With one-shot HSE06 on r2SCAN+rVV10 orbitals and geometries, we obtain for a t-HfO2 (110) slab in vacuum (P42/nmc, 6 cation layers) (top and bottom surfaces each with 1 additional O bonded as peroxide per 26 Å² in-plane cell, indices in the 3.6 × 3.6 × 5.2 Å basis) (remark: this method missed its lab check; it may have no barrier to the lower form; only metastable; the k-mesh can miss a band edge) an average bulk-referenced IP of the two surfaces of 8.71 eV.
Calculations on a vacuum-separated Hf0.5Zr0.5O2 (101) slab containing 6 cation planes and constructed from the non-centrosymmetric orthorhombic structure (space group Pca2_1) (c-axis polarization, plane-by-plane Hf/Zr alternation, 1 extra F⁻ on the + surface and as many F in place of O on the − surface per 37 Å² cell) with one-shot HSE06 on r2SCAN+rVV10 orbitals and geometries (remark: this method missed its lab check; the k-mesh can miss a band edge) yield an ionisation potential from the bulk valence band maximum at the positively polarised face of 8.03 eV and an ionisation energy from the bulk band edge (polarisation's negative face) of 8.35 eV.
Calculations on a t-ZrO2 (001) slab in vacuum (P42/nmc, 6 cation layers) (indexed using lattice parameters 3.6, 3.6 and 5.2 Å, applied biaxial strain of +1.5%, nothing adsorbed) with r2SCAN+rVV10 (remark: not checked against measurements; it may have no barrier to the lower form; only metastable; the k-mesh can miss a band edge) yield a two-surface average ionization energy (IE) of 7.46 eV, a mean of the top- and bottom-surface EAs of 3.45 eV and a calculated band gap E_g (counting any surface states) of 4.01 eV.